| Compound | Functional | Remark | Thermochemical threshold energy at 0 K [eV] |
|---|---|---|---|
| dissociative electron attachment to gas-phase RuBr2(CO)2 yielding Br⁻ and RuBr(CO)2 | PBE0-D3(BJ)//ωB97X-D3(BJ) | not checked against measurements | -0.80 |
| gas-phase dissociative ionization e⁻ + NiCl2(NHMe2) → NiCl(NHMe2)⁺ + Cl + 2 e⁻ | PBE0-D3(BJ)//ωB97X-D3(BJ) | not checked against measurements | 10.91 |
| electron-impact ion-pair formation from gas-phase Bi(NH2) giving Bi⁺ + NH2⁻ | r2SCAN-D4//ωB97X-D3(BJ) | not checked against measurements; an atom's spin-orbit lowering may be too small | 8.91 |
| the gas-phase dissociative electron attachment e⁻ + SbH → Sb + H⁻ | PBE0-D3(BJ)//ωB97X-D3(BJ) | not checked against measurements | 1.88 |